DFT results

According to r²SCAN, Sr₂Pt₂In₃Sn (Cm) (remark: metallic, and in good metals electrons carry most of the heat) has a ratio of bulk to shear moduli (K/G) of 1.88, a longitudinal sound velocity of 3.44 km s⁻¹, a S-wave velocity VS of 1.92 km s⁻¹, a Debye-averaged speed of sound of 2.14 km s⁻¹, a ΘD of 219 K and a theoretical minimum κL of 0.48 W/m-K.